Computed values

At the HSE06 on r²SCAN geometries level, an O atom (bonded to 1 In, 1 Ga and 1 Zn at 1.82 to 2.21 Å) in a-InGaZnO4 (cooling rate 270 K/ps) (defect-free, melt-quenched sample 6) (remark: such values missed their lab check; a learned potential made the glass) shows a C_Q(¹⁷O) of 5.71 MHz.